DFT results

halite-structured Al0.67Sc0.33N with a cation-site Si occupancy of 2.08% and an anion-site C occupancy of 2.08% (stress-free, one quasi-random Al31Sc16SiCN47 cell) was studied in r²SCAN+rVV10, where its effective coordination number of N equals 5.8, its mean bond length of N equals 2.093 Å, its effective coordination number of C equals 5.6 and its mean bond length of C equals 2.074 Å.

zinc blende AlN co-doped with 8.33% Sr and 8.33% Sn on the cation sites (stress-free, one quasi-random Al40Sr4Sn4N48 cell) was studied in r²SCAN+rVV10, where its effective coordination number of N equals 3.7 and its mean bond length of N equals 1.917 Å.

layered hexagonal GaN co-doped with 12.5 cat% Ca and 12.5 cat% Ge, held flat (stress-free, one quasi-random Ga36Ca6Ge6N48 cell) was studied in r²SCAN+rVV10, where its effective coordination number of N equals 3.6 and its mean bond length of N equals 1.975 Å.

Be/Zr co-doped rocksalt GaN with 25% Be and 25% Zr on the cation sites (stress-free, one quasi-random Ga24Be12Zr12N48 cell) was studied in r²SCAN+rVV10, where its effective coordination number of N equals 3.6 and its mean bond length of N equals 1.954 Å.